{"formula": "C2GeSi4", "sg": "Cm, #8", "case": "neutral silicon-site vacancy (site 6 of 8), cell size N_atoms = 42", "xc": "r2SCAN meta-GGA", "largest host-atom relaxation distance [Å]": 0.394}
{"formula": "ZnSiO3", "sg": "Ibam", "case": "Sb substituting for Si, 1 in 12", "xc": "v2-sregTM", "net spin magnetisation per cell [μ_B]": 1.001, "largest on-site spin moment [μ_B]": 0.198}